Calculations on Sr₂CaPbTe₄ [#10] with HLE16 yield a relative permittivity εr (electronic contribution, averaged over directions) of 6.269 and a mean long-wavelength refractive index of 2.504.
Calculations on K₂Y₂SeS₃ [#8] with DFT-r2SCAN yield a relative permittivity εr (electronic contribution, averaged over directions) of 4.492 and a mean long-wavelength refractive index of 2.119.
With DFT-PBEsol, we obtain for BaGaBi [P3m1] (remark: doubtful) a relative permittivity εr (electronic contribution, averaged over directions) of 31.92 and a mean long-wavelength refractive index of 5.650.
Calculations on ordered AgBr₀.₂I₀.₈ [#139] (-1% biaxial strain parallel to (110)) with DFT-r2SCAN yield a relative permittivity εr (electronic contribution, averaged over directions) of 6.244 and a mean long-wavelength refractive index of 2.499.
Calculations on cadmium gallate [#111] (-1.2% biaxial strain parallel to (001)) with DFT (LDA) yield a relative permittivity εr (electronic contribution, averaged over directions) of 4.030, a mean long-wavelength refractive index of 2.007 and a refractive index difference ne − no of -0.031.
With r2SCAN+D3(BJ)-ATM, we obtain for BaCdOPo [#186] (remark: doubtful) a relative permittivity εr (electronic contribution, averaged over directions) of 6.439 and a mean long-wavelength refractive index of 2.538.
Calculations on cubic YOH [#216] with SG4 yield a relative permittivity εr (electronic contribution, averaged over directions) of 4.909, a mean long-wavelength refractive index of 2.216 and a refractive index difference ne − no of 0.000.
With DFT-r2SCAN, we obtain for KBa₂BiO₅ [#71] (-2% biaxial strain parallel to (010)) a relative permittivity εr (electronic contribution, averaged over directions) of 3.896 and a mean long-wavelength refractive index of 1.974.
With DFT-PBEsol, we obtain for CdMg₂S₃ [#9] a relative permittivity εr (electronic contribution, averaged over directions) of 4.717 and a mean long-wavelength refractive index of 2.172.
Calculations on Mg₂Cd₂SSe₃ [#156] (+1% biaxial strain parallel to (112̄0)) with r2SCAN+D4 yield a relative permittivity εr (electronic contribution, averaged over directions) of 5.004 and a mean long-wavelength refractive index of 2.237.
Calculations on RbAuI₂ [#194] with DFT-r2SCAN yield a relative permittivity εr (electronic contribution, averaged over directions) of 2.507, a mean long-wavelength refractive index of 1.583 and a refractive index difference ne − no of 0.321.
Calculations on InGaV₂O₈ [#12] with PBEsol+U yield a relative permittivity εr (electronic contribution, averaged over directions) of 4.314 and a mean long-wavelength refractive index of 2.077.
Calculations on magnesium gallium selenide [#111] with DFT-PBEsol (remark: doubtful) yield a relative permittivity εr (electronic contribution, averaged over directions) of 6.998 and a mean long-wavelength refractive index of 2.645.
Calculations on K₂HfF₄BrCl [#8] with EV93 yield a relative permittivity εr (electronic contribution, averaged over directions) of 2.353 and a mean long-wavelength refractive index of 1.534.
With r2SCAN+D3(BJ)-ATM, we obtain for Rb3Bi3Te2SSe3 [Cm] a relative permittivity εr (electronic contribution, averaged over directions) of 8.465 and a mean long-wavelength refractive index of 2.909.
With DFT-PBEsol, we obtain for RbCdYBr₅Cl [#1] a relative permittivity εr (electronic contribution, averaged over directions) of 3.116 and a mean long-wavelength refractive index of 1.765.